Simulation summary

At the r²SCAN+rVV10 level, CuZnO2 [Pmma] (remark: doubtful: it includes the strain energy of another functional's geometry) shows a formation energy of -0.8 eV/atom.